crystal, space group, case, method, remark, result, expt.
Zn2SiO4, R-3, "Ga substituting for Zn (site 2 of 2), 1 in 12", DFT (r2SCAN), -, calculated width of the largest electronic gap close to E_F 3.330 eV; calculated electronic gap between occupied and empty levels 0.000 eV, "undoped Zn2SiO4 (willemite, R-3): band gap = 5.4 eV"
hexagonal YCuZn, P-62m, "(10-10) surface, 6.1 Å film", hybrid DFT (HSE06), -, calculated VBM–CBM gap 0.00 eV, -
monoclinic TiMoNi4Si9, Cm, "neutral interstitial Ni, 45-atom cell", DFT (PBEsol), -, mean density of states in a window of roughly ±0.4 eV centred on E_F 0.378 states/eV per atom, -
orthorhombic ordered FrBr0.8I0.2, Immm, "(100) surface, 10.5 Å film", hybrid DFT (HSE06), -, calculated E_g (direct) 4.150 eV, -
trigonal Hf3S5Te, P3m1, "Te-site Se, 1 in 4", OFR2, doubtful, mean density of states in a window of roughly ±0.4 eV centred on E_F 0.166 states/eV per atom, -
hexagonal LaZrNi4Ga2, P-6m2, "Ni-site Fe (10-fold site), 25% Fe", HSEsol, -, mean density of states in a window of roughly ±0.4 eV centred on E_F 0.418 states/eV per atom; near-E_F spin polarization 13.13 %; net magnetic moment of the simulation cell (spin only) 3.743 Bohr magnetons; largest atomic spin magnetic moment 3.248 Bohr magnetons, -
CsCu5Se3, Pmma, "(100) surface, 9.9 Å film", DFT (PBEsol), -, γ_surf 0.48 J/m^2, -
tetragonal ordered ZnGe0.5Si0.5As2, I-4, -, hybrid DFT (HSE06), -, harmonic mean of the directional hole effective masses 0.188 m₀, -
tetragonal Ti5Ru4Pd, P4/mmm, "(110) surface, 8.7 Å film", PET-OMat-S (machine-learned potential), -, γ_surf 2.14 J/m^2, -
rhombohedral MnFe2Sn, R-3m, "neutral Sn-site vacancy, 32-atom cell", DFT (PBEsol), doubtful, mean density of states in a window of roughly ±0.4 eV centred on E_F 1.032 states/eV per atom; near-E_F spin polarization -6.27 %; net magnetic moment of the simulation cell (spin only) 15.08 Bohr magnetons; largest atomic spin magnetic moment 3.148 Bohr magnetons, -
Hf4Ru7Si6, Im-3m, "neutral Ru vacancy (6-fold site), 34-atom cell", WC, -, mean density of states in a window of roughly ±0.4 eV centred on E_F 0.710 states/eV per atom, -
monoclinic HfZr2TaSe8, C2/m, "neutral Se-site vacancy (site 2 of 4), 24-atom cell", r2SCAN+D3(BJ), -, average outward relaxation of the first-neighbor shell around the defect 0.015 Å; largest displacement of a host atom 0.021 Å, -